Calculated properties

DFT-r2SCAN gives Cr substituting for Mn in MnIr2Co [P4/mmm] (1 in 8) (remark: doubtful: the cells may be in different spin or electronic states, so their differences needn't come from the stated change) a density of states within about 0.4 eV of the Fermi energy of 0.899 states/eV per atom, a spin polarization near E_F of 21.76 % and a M_tot per cell of 25.66 μ_B.
DFT-r2SCAN predicts that a neutral W-on-Ti antisite in HfWTi2O8 [C2/m] (36-atom cell) has a density of states within about 0.4 eV of the Fermi energy of 0.288 states/eV per atom, a spin polarization near E_F of 74.01 %, a M_tot per cell of 7.998 μ_B and a maximum spin magnetic moment on a single atom of 0.892 μ_B.
DFT-PBEsol gives the LaZnSi (11-20) surface [P63/mmc] (4.2 Å slab) a work function of 3.4 eV.
PET-OMAD-S (machine-learned potential) gives KCdBi [P4/nmm] a bulk modulus K of 20 GPa.
DFT-HSE06 gives the (100) surface of In2AlAs2Sb [I-4m2] (6.5 Å film) a calculated bandgap of 0.5 eV.
GFN1-xTB (tight binding) predicts that SnGe5Si8 [R3m] has a density of states within about 0.4 eV of the Fermi energy of 0.101 states/eV per atom.
DFT-PBEsol predicts that germanium substituting for platinum (GePt) (next to 11 Pt and 1 Ti) in TiPt8 [I4/mmm] (4.17% Ge doping) has a density of states within about 0.4 eV of the Fermi energy of 0.716 states/eV per atom.
DFT-HSE06 gives the Ti4MnSe8 (001) surface [F-43m] (15.5 Å slab) a maximum spin magnetic moment on a single atom of 4.400 μ_B.
DFT-PBEsol predicts that a neutral indium-site vacancy (VIn) (site 3 of 5) in In5GaP5As [Pmm2] (24-atom cell, μ_i = μ_i(pure element)) (remark: doubtful) has a formation energy of 4.1 eV.
DFT-HSE06 predicts that the FeSn4 (101) surface [P4/mcc] (8.5 Å slab) has a density of states within about 0.2 eV of the Fermi energy of 0.251 states/eV per atom, a spin polarization near E_F of 15.46 % and a maximum spin magnetic moment on a single atom of 2.690 μ_B.
DFT-PBEsol gives Al3Ga2NP4 [P1] (remark: doubtful) a direction-averaged hole mass m_h (harmonic mean) of 0.383 mₑ.
r2SCAN+rVV10 predicts that manganese substituting for copper (MnCu) in Ru2NiCu [P4/mmm] (1 of 9 replaced) has a density of states within about 0.4 eV of the Fermi energy of 1.133 states/eV per atom, a spin polarization near E_F of 4.25 % and a maximum spin magnetic moment on a single atom of 3.430 μ_B.
DFT-HSE06 gives Ba3Zn11 [Immm] a volume of 23 Å³/atom.
DFT-HSE06 predicts that the AgTl2CrCl6 (010) surface [C2/m] (6.9 Å slab) has a conduction band minimum below the vacuum level of 4.6 eV.
LDA (VWN) gives the RuNiCuAl2 (100) surface [I4mm] (7.4 Å slab) a density of states within about 0.2 eV of the Fermi energy of 0.594 states/eV per atom.
SCAN+rVV10 gives UAsTe [P4/nmm] (remark: doubtful: the cells may be in different spin or electronic states, so their differences needn't come from the stated change) a density of states within about 0.2 eV of the Fermi energy of 2.618 states/eV per atom and a spin polarization near E_F of 93.81 %.